{"formula": "BeCdSSe", "sg": "P3m1", "xc": "GGA-PBEsol", "remark": "doubtful", "ε(0)": 10.1}
{"formula": "orthorhombic silver metasilicate", "sg": "Cmcm", "xc": "GGA-PBEsol", "remark": "doubtful", "ε(0)": 10.3}
{"formula": "cubic ordered RbI0.25Cl0.75", "sg": "Pm-3m", "xc": "GGA-PBE", "ε(0)": 8.1}
{"formula": "cubic Cs4HF3", "sg": "Pm-3m", "xc": "GGA-PBEsol", "ε(0)": 9.9}
{"formula": "InAl2P2As", "sg": "I-4m2", "xc": "GGA-PBEsol", "ε(0)": 11.9}
{"formula": "cubic beryllium telluride", "sg": "F-43m", "case": "at 6 GPa", "xc": "GGA-PBEsol", "ε(0)": 8.5}
{"formula": "rhombohedral CaCAs2", "sg": "R-3m", "xc": "GGA-PBEsol", "remark": "doubtful", "ε(0)": 21.7}
{"formula": "zinc-blende BP", "sg": "F-43m", "case": "+1.5% biaxial strain in the (001) plane", "measured": "unstrained BP (cubic, F-43m): static permittivity 11 (298 K)", "xc": "GGA-PBEsol", "ε(0)": 9.4}
{"formula": "CuAu-ordered Ga0.5Al0.5As", "sg": "P-4m2", "xc": "GGA-PBEsol", "remark": "doubtful", "ε(0)": 13.6}
{"formula": "ScInN2", "sg": "P3m1", "xc": "GGA-PBEsol", "ε(0)": 13.1}
{"formula": "tetragonal GaBAs2", "sg": "P-4m2", "xc": "GGA-PBEsol", "remark": "doubtful", "ε(0)": 14.5}
{"formula": "tetragonal CdAlGaS4", "sg": "I-4", "xc": "GGA-PBEsol", "ε(0)": 8.9}
{"formula": "Al4AsP3", "sg": "P-4m2", "xc": "GGA-PBEsol", "ε(0)": 10.8}
{"formula": "cubic ordered ZnTe0.25Se0.75", "sg": "P-43m", "xc": "GGA-PBEsol", "remark": "doubtful", "ε(0)": 10.9}
{"formula": "trigonal TiSiC2", "sg": "P3m1", "xc": "GGA-PBEsol", "remark": "doubtful", "ε(0)": 23.3}
{"formula": "TiSi2C3", "sg": "P3m1", "xc": "GGA-PBEsol", "remark": "doubtful", "ε(0)": 16.9}